DFT results

Calculations on a single Co adatom on bare NiSi(010), in the setting Pnma, whose b is the shortest axis with r²SCAN+rVV10 (remark: functionals disagree on its spin; the thin slab distorts; the surface is metastable, as it has a lower form) yield a distance to the nearest Si atom (at the easiest hop's saddle) of 2.19 Å, a height above the clean surface's outermost atom (at the easiest hop's saddle) of 1.21 Å, a Bader charge (at the easiest hop's saddle) of 0.00 e and a magnitude of its Hirshfeld spin moment (at the easiest hop's saddle) of 1.93 μB.
With r²SCAN+rVV10, we obtain for one Ir adatom on Si(111):H (one H on each surface Si) (remark: it lies within the top layers, so is no ordinary adatom; may depend on the cell and k-mesh) a distance to the nearest Si atom (at its lowest site) of 2.30 Å, a height above the clean surface's outermost atom (at its lowest site) of -1.51 Å and a magnitude of its Hirshfeld spin moment (at its lowest site) of 0.00 μB.
With r²SCAN+rVV10, we obtain for a single Rh adatom on bare CoSi2(111), ending in a Si-Co-Si trilayer a distance to the nearest Si atom (at the easiest hop's saddle) of 2.33 Å, a height above the clean surface's outermost atom (at the easiest hop's saddle) of 1.45 Å, a Bader charge (at the easiest hop's saddle) of -0.49 e and a magnitude of its Hirshfeld spin moment (at the easiest hop's saddle) of 0.56 μB.